Calculated properties

tetragonal UMn4Al8 in I4/mmm, No. 139 was studied in HSE06, where its average DOS within approximately ±0.4 eV of the Fermi level equals 0.409 states/eV per atom, its electron spin polarization in an energy window around EF equals -26.21 % and its maximum site-projected spin moment equals 3.102 Bohr magnetons. Within HSE06, orthorhombic RhSn2 in Cmce, No. 64 ((010) plane strained biaxially by +2%, remaining dimensions unchanged) is found to have an average DOS within approximately ±0.4 eV of the Fermi level of 0.302 states/eV per atom, a strain energy of 13.09 meV per atom and a mean in-plane normal stress in the tension-positive convention of 4.939 GPa. Within MGGAC, tetragonal NpSn3 in P4/mmm, No. 123 ((100) in-plane biaxial strain of +0.5%) is found to have an average DOS within approximately ±0.4 eV of the Fermi level of 0.489 states/eV per atom and a maximum site-projected spin moment of 3.805 Bohr magnetons. As measured, unstrained NpSn3 (AuCu3 type, Pm-3m) has an ordered moment of 0.29 μB (for Np, from Mössbauer effect, not neutrons). Within rVV10, orthorhombic Nb2WReS8 in Pmm2, No. 25 is found to have an average DOS within approximately ±0.4 eV of the Fermi level of 0.506 states/eV per atom, a shear modulus (VRH average) of 30.60 GPa, a Young's modulus (Voigt–Reuss–Hill average) of 77.62 GPa and a Voigt-Reuss-Hill Poisson ratio ν_VRH of 0.268. Within r²SCAN, tetragonal MnPt9Au2 in P4/mmm, No. 123 ((100) plane strained biaxially by +1.5%, remaining dimensions unchanged) is found to have an average DOS within approximately ±0.4 eV of the Fermi level of 0.840 states/eV per atom, an electron spin polarization in an energy window around EF of 1.65 % and a maximum site-projected spin moment of 4.171 Bohr magnetons. Within r2SCAN-L, Ta2NbReSe8 in Pmm2 is found to have an average DOS within approximately ±0.4 eV of the Fermi level of 0.388 states/eV per atom. Within PBEsol, tetragonal MgMnSn in P4/nmm, No. 129 (AFM stacking of FM (100) layers) is found to have an average DOS within approximately ±0.4 eV of the Fermi level of 0.560 states/eV per atom, a maximum site-projected spin moment of 3.053 Bohr magnetons and an energy relative to the FM-initialized state of -46.44 meV per Mn atom. Within r²SCAN, monoclinic HfZr2Ni4As4 in Pm, No. 6 is found to have an average DOS within approximately ±0.4 eV of the Fermi level of 0.356 states/eV per atom.